Simulation summary

Calculations on the third transition state in the aqueous cleavage of the Si-O bond of Si(NHSiH3)2(OH)-OSiH3 (a cluster model of silicon oxynitride) by HF (3 further explicit waters, etchant at 1 mol/L, associative path; at this point: Si-O breaks) with ωB97M-V/SMD//B3LYP-D4 yield a Si-O Wiberg bond order (bond to the leaving group) of 0.16, a charge of the central Si in Knizia's intrinsic atomic orbital scheme of 1.86 e and a net atomic charge of the leaving O from IAO population analysis of -0.87 e.

With LDA, we obtain for wurtzite Al₀.₆₇Sc₀.₃₃N with Zn on 18.8% of the cation sites and compensating vacancies on 6.25% of the N sites (zero pressure, one Al₂₃Sc₁₆Zn₉N₄₅ SQS) (remark: the same calculation in r2SCAN+rVV10 missed its lab check) an ε∞,⊥ of 5.70 and an ε∞ (E ∥ c) of 6.20.

Calculations on the Al self-interstitial (Alᵢ) in alpha-Al₂O₃ (charge -2, spin 1/2, about C3 symmetry, nucleus: O with 4 Al at 1.83 to 2.00 Å, 2.75 Å from the atom with the most spin, mean of 3 alike) with PBEsol on HSE06 geometries (remark: the state is in doubt) yield a ¹⁷O isotropic hyperfine coupling constant of -4.20 MHz, a uniaxial hyperfine constant b of the oxygen-17 nucleus (A∥ = a + 2b) of -1.01 MHz, a ¹⁷O quadrupole coupling constant of 2.83 MHz and a spin-up minus spin-down electron count in the atom's Voronoi cell of 0.006 electrons.

With rev-vdW-DF2, we obtain for CH₂CH₂OH adsorbed on the Co(0001) surface a q_ads (Bader) of -0.33 e, a ΔΦ upon adsorption (1 adsorbate per 0.85 nm²) of -0.97 eV and a largest harmonic frequency of the adsorbed species of 3565 cm-1.